DFT results

crystal  symmetry  case  method  remark  result
isolated neutral Sn–Xe diatomic system  -  minimum-energy electronic state among those found  scalar-relativistic r2SCAN  -  E_HOMO at R = 0.8 Å -3.14 eV; E_HOMO at R = 0.9 Å -2.51 eV; E_HOMO at R = 1 Å -2.91 eV; E_HOMO at R = 1.1 Å -3.19 eV; E_HOMO at R = 1.2 Å -3.39 eV; E_HOMO at R = 1.3 Å -3.51 eV
low-density amorphous InGaZnO₄ (5.53 g/cm³)  -  O atom (bonded to 2 Ga and 2 Zn; 2.51 Å from the defect) at interstitial H (charge -1; as H on metal; nearest metals Zn at 1.7 Å, Ga at 1.8 Å, Zn at 2.2 Å, Ga at 2.9 Å and Ga at 3.1 Å)  LAK on r2SCAN geometries  such values missed their lab check; a learned potential made the glass; usually not the lowest form at this charge  ¹⁷O C_Q 4.16 MHz
vicinal 4H-SiC(0001) surface with bilayer steps and H termination  -  reaction CH3(g) + H* → CH4(g) (abstraction by a radical) at a surface C atom at a step's edge, 2.62 nm² slab cell  rev-vdW-DF2//r2SCAN+rVV10  not checked against measurements  adsorption energy prior to reaction, negative for binding -0.17 eV; energy of reaction between isolated reactants and isolated products -0.36 eV; reaction energy ΔE, separated reactants → adsorbed products (before desorption) -0.50 eV; desorption energy of the volatile product 0.15 eV
Si(100)-(2×1):H with one H per dimer atom  -  reaction Si-H* + HfCp(NMe2)3 → Si-NMe2* + HfH(C5H5)(NMe2)2 (HfCp(NMe2)3 = (cyclopentadienyl)tris(dimethylamido)hafnium), lateral cell area: 1.18 nm²  r2SCAN+rVV10  not checked against measurements  ΔE_r for forming the adsorbed products from the non-interacting reactants -0.25 eV; ΔE, separated reactants → separated products 0.35 eV; ΔE_des (gaseous product) 0.60 eV
unimolecular decomposition ZnCl₂(C₂H₄)⁻ → C₂H₄ + ZnCl₂⁻ in vacuum  -  -  ωB97M-V//ωB97X-D3(BJ)  not checked against measurements  dissociation energy D_0 0.48 eV
amorphous SiO2 with 4.1 OH per nm²  -  reaction O-[C3H9Si]* + HfCpCl3 → O-Hf(C5H5)Cl2* + [C3H9Si]Cl (HfCpCl3 = trichloro(cyclopentadienyl)hafnium) at a full inhibitor layer of (dimethylamino)trimethylsilane (bound by SiMe3(NMe2) + H* → SiC3H9* + C2H7N; 2.8 per nm²), 1.45 nm² cell  ωB97M-V//r2SCAN+rVV10  not checked against measurements; one patch of a glass that a learned potential made; the slab has a lower form  apparent barrier (transition state vs. separated reactants) 1.17 eV; barrier height measured from the adsorbed state 1.85 eV; ΔE_r for forming the adsorbed products from the non-interacting reactants -0.14 eV; ΔE, separated reactants → separated products 0.20 eV
CH₂CO/Ni(111)  -  -  detailed balance with unit sticking on optB88-vdW//rev-vdW-DF2  the same calculation in rev-vdW-DF2 missed its lab check on binding energies  base-10 logarithm of the desorption rate constant in s⁻¹ at 200 °C 3.8; base-10 logarithm of the desorption rate constant in s⁻¹ at 300 °C 6.2; base-10 logarithm of the desorption rate constant in s⁻¹ at 400 °C 7.8
MoBr₂* → MoBr* + Br* on O-precovered, Si-terminated tetragonal MoSi₂(112) (12.1 O/nm²)  -  simulation cell of 1.24 nm² in the surface plane  optB88-vdW//rev-vdW-DF2  the same calculation in rev-vdW-DF2 missed its lab check on clean surfaces' barriers; the surface itself rearranges; a bond is so stretched that an adsorbate may be little more than its pieces; the layer has a lower arrangement that the search missed; the saddle has no imaginary mode on a rigid slab; may include a further rebuilding of the surface  activation energy from the adsorbed reactant 0.80 eV
Nb4N3  I4/mmm  Al on N's site, the lowest of the inequivalent sites  r²SCAN  not checked against measurements  heat of solution of aluminum (references: bulk Al, N₂) 7.46 eV
gas-phase dissociative ionization e⁻ + MoCl(PMe3)2 → MoCl(PMe3)⁺ + PMe3 + 2 e⁻  -  -  PBE0-D3(BJ)//ωB97X-D3(BJ)  not checked against measurements  thermochemical threshold at 0 K 7.41 eV
gas-phase reaction SeH(OtBu) → Se + tBuOH  -  -  transition-state theory on PBE0-D3(BJ)  not checked against measurements; the products need a change of spin  log10 k_uni (s⁻¹) in the high-pressure limit at 200 °C -4.9; log10 k_uni (s⁻¹) in the high-pressure limit at 300 °C -1.8; log10 k_uni (s⁻¹) in the high-pressure limit at 400 °C 0.5
AlN  P63mc  slip by 1/3[-12-10] on (10-10), between atomic planes 1.79 Å apart  r²SCAN  -  magnitude of the slip vector 3.107 Å